Computed values

Crystal  Symmetry  Case  Method  Result  lab value
Cd2HgS3SeZn  Pm  -  MS0  energy of formation -0.53 eV per atom  -
Li2PbGeS3Se  Cm  +1% biaxial strain in the (010) plane  DFT-LDA  volume 20.7 Å³ per atom  -
Al3As2N  I-4m2  at 12 GPa  r2SCAN meta-GGA  calculated smallest direct gap 0.995 eV  -
K2CaIBr3  Cm  +1% uniaxial strain along [010]  DFT (PBEsol)  static permittivity 7.8  -
Mn2Ti  I4/mmm  -  r2SCAN meta-GGA  density 7.193 g/cm³; mean distance to the nearest neighbour 2.466 Å; lattice constant a 2.886 Å; lattice constant c 8.744 Å; mean distance from the Ti site to its 8 nearest neighbours 2.553 Å  -
Cl6KLiPd  P312  -0.8% biaxial strain in the (11-20) plane  PET-OMat-S (machine-learned potential)  energy relative to the unstrained cell 0.239 meV/atom; mean in-plane stress, positive in tension -0.176 GPa  -
2H-SiC  P63mc  -1.2% uniaxial strain along [1-100]  r2SCAN meta-GGA  lattice constant a 3.049 Å; lattice constant c 5.051 Å; density 3.252 g/cm³; mean distance to the nearest neighbour 1.870 Å; shortest distance from Si to its first shell of neighbours 1.870 Å; longest distance from Si to its first shell of neighbours 1.895 Å  unstrained SiC (2H wurtzite, P63mc): density 3.2 g/cm³ (single crystal, X-ray density, X-ray diffraction); unstrained SiC (2H, P63mc): a = 3.08 Å (approximate value)
Mg3O5Zn2  R-3m  at 6 GPa  r2SCAN meta-GGA  mean lattice thermal conductivity at 300 K 14.32 W/(m K); lattice thermal conductivity across the c axis at 300 K 16.66 W/(m K); lattice thermal conductivity along the c axis at 300 K 9.630 W/(m K); mean lattice thermal conductivity at 300 K with a single isotope of each element 14.88 W/(m K)  -